First-principles data

r2SCAN predicts that FePd2Ag in R-3m has a B_0 of 151 GPa. r2SCAN gives Ag6SeF12 in R-3 a second-order elastic constant C11 of 72.3 GPa, a second-order elastic constant C12 of 53.6 GPa, a second-order elastic constant C13 of 53.5 GPa, a second-order elastic constant C33 of 87.7 GPa, a second-order elastic constant C44 of 7.9 GPa and a second-order elastic constant C14 of 0.2 GPa. r2SCAN predicts that Ti2Rh4Zn3 in P-3m1 has an average atomic basin volume of titanium from Bader analysis of 9.2 Å^3, an average atomic basin volume of rhodium from Bader analysis of 17.7 Å^3 and an average atomic basin volume of zinc from Bader analysis of 12.0 Å^3. r2SCAN + SOC gives CsAgPdF6 in P312 a magnitude of the valence-band spin splitting of 3 meV and a spin-orbit-induced spin splitting in the conduction band of 13 meV. r2SCAN+rVV10 gives K4Au2SbAs in Amm2 an atomic volume of 30.9 A^3/atom. r2SCAN+rVV10 gives Hg2ZnF8 in P-1 an average Bader charge of Hg of 1.63 e, an average Bader charge of Zn of 1.61 e and an average Bader charge of F of -0.61 e. r2SCAN predicts that SrHg3 in P63/mmc has an average atomic basin volume of strontium from Bader analysis of 19.7 Å^3 and an average atomic basin volume of mercury from Bader analysis of 29.8 Å^3. r2SCAN+rVV10 gives Cs2MnTiS4 in Fddd an electron effective mass along a of 1.2 m_0 and an effective mass of electrons along the crystallographic b axis of 3.7 m_0. r2SCAN+rVV10 gives BiMnIn2Se6 in C2/c a magnetization of 0.17 T and a spin polarization at the Fermi level of 100 %. r2SCAN predicts that W2Co3Rh3 in Pm has a DOS at E_F of 0.56 per eV per atom. r2SCAN+rVV10 gives KAgTeI6 in P312 a Te 5p electron count per atom (filled states) of 3.2, an I 5p electron count per atom (filled states) of 5.3 and a band center ε_5p − E_VBM of occupied I states of -1.72 eV. r2SCAN+U predicts that K3Ba2UO6 in C2/m has a second-order elastic constant C11 of 127 GPa, a second-order elastic constant C12 of 55.4 GPa, a second-order elastic constant C13 of 26.3 GPa, a second-order elastic constant C22 of 121 GPa, a second-order elastic constant C23 of 19.5 GPa and a second-order elastic constant C33 of 81.6 GPa.